Simulation summary

| Compound | Symmetry | Method | Result |
|---|---|---|---|
| RuGa$_2$O$_6$ | P321 | r²SCAN | volume 10.1 Å³ per atom |
| ZrMnYCaO$_6$(010) | Cc | r²SCAN | surface energy 1.23 J/m² |